[PBEsol+SOC] CrRh3 in Pm-3m, (111) surface, 4.3 Å film (remark: doubtful): density of states within about 0.2 eV of the Fermi energy = 1.550 states/eV per atom
[r²SCAN] Mo2C (dimolybdenum carbide) in Pnnm, (010) face, 7.8 Å film: density of states within about 0.2 eV of the Fermi energy = 0.776 states/eV per atom
[MVS] TiZr3Hf4 (110) in Pmn21, 10.6 Å film: density of states within about 0.2 eV of the Fermi energy = 1.167 states/eV per atom
[rev-vdW-DF2] SnZrSSe3 in Pmn21, 2D slab, 2 layers: density of states within about 0.2 eV of the Fermi energy = 0.202 states/eV per atom
[mBEEF] ThCr2Si2-type Co2SrSi2 (100), 3.9 Å film: density of states within about 0.2 eV of the Fermi energy = 1.003 states/eV per atom
[r2SCAN+D3(BJ)-ATM] AgW (010) in Cmme, 8.9 Å film: density of states within about 0.2 eV of the Fermi energy = 0.470 states/eV per atom
[PBEsol] ZrNiBi in F-43m, (110) surface, 6.6 Å film: density of states within about 0.2 eV of the Fermi energy = 0.740 states/eV per atom
[HSE06+D3(BJ)] NiTe in R3m, sheet, 2 layers: density of states within about 0.2 eV of the Fermi energy = 0.550 states/eV per atom
[r²SCAN] Hf5In in P4/mmm, (110) surface, 6.6 Å film: density of states within about 0.2 eV of the Fermi energy = 1.066 states/eV per atom
[TASK] InIr8 in I4/mmm: density of states within about 0.2 eV of the Fermi energy = 1.079 states/eV per atom
[PBEsol] Ir2UGe2 in P4/nmm (remark: not the ground state): density of states within about 0.2 eV of the Fermi energy = 1.825 states/eV per atom, spin polarization near the Fermi level = 61.99 %, maximum site-projected spin moment = 1.532 Bohr magnetons
[HSE06] W8V (110) in I4/mmm, 19.9 Å film (remark: doubtful): density of states within about 0.2 eV of the Fermi energy = 0.440 states/eV per atom
[r²SCAN] ZnRh5Fe4 in P4/mmm: density of states within about 0.2 eV of the Fermi energy = 0.469 states/eV per atom, spin polarization near the Fermi level = -67.62 %, maximum site-projected spin moment = 3.467 Bohr magnetons
[rev-vdW-DF2] RuMoGe in P-6m2: density of states within about 0.2 eV of the Fermi energy = 0.379 states/eV per atom, mean carrier speed at the Fermi energy = 5.186 10⁵ m/s
[r²SCAN] Fe3B (triiron boride) in Pnma, (010) face, 13.0 Å film: density of states within about 0.2 eV of the Fermi energy = 0.499 states/eV per atom, spin polarization near the Fermi level = -40.57 %, maximum site-projected spin moment = 2.826 Bohr magnetons
[TM] TaPd2, (001) film, about 12 Å thick, with Ag for the outermost Pd: density of states within about 0.2 eV of the Fermi energy = 1.063 states/eV per atom